Calculated properties

compound	system	method	remark	stable charge state q for E<sub>F</sub> anywhere in the In<sub>0.5</sub>Ga<sub>0.5</sub>As band gap [e]
As dangling bond (backed by one As, one Ga and one In) with added H near the interface of Al2O3 on As-terminated In0.5Ga0.5As(001)	0.9 Å into the In0.5Ga0.5As from interface 1, the upper As-terminated (001) face of In0.5Ga0.5As against Al2O3	hybrid DFT (HSE06)	one site in one model; shallow levels aren't counted; a lower structure may be missing	0.00